Simulation summary

compound & case & theory & remark & average binding energy per atom of the supported cluster, free-atom reference (positive = bound) [eV] \\
\hline
Re_6 cluster on the clean m-HfO$_2$($\bar{1}$11) surface & lowest form found, unreacted with the surface & HSE06+D3(BJ)//r2SCAN+rVV10 & the same calculation in r2SCAN+rVV10 missed its lab check & 4.66 \\